When Ru substituting for In (RuIn) in monoclinic indium germanate (1 in 6) is calculated with HSE06 (remark: doubtful), the theoretical largest energy gap near the Fermi level is 1.758 eV. When undoped In2Ge2O7 (C2/m) is measured, the band gap is 4.43 eV.
When a neutral vacant Rh site (VRh) (next to 7 Ga, 6 Rh and 1 Sc) in Ga5Rh6Sc (C2/m, #12) (36-atom cell, from the pure elements) is calculated with r2SCAN, the ΔEf is 1.48 eV.